Calculated properties

orthorhombic Sc7GeS5(001) surface (space group Cmcm), outermost layer half a plane of S, subsurface Sc, S and Sc
functional: r2SCAN
work function: 3.41 eV

antiperovskite Sc3SnC(100) surface, outermost layer ScSn, subsurface Sc2C
functional: r2SCAN
work function: 3.49 eV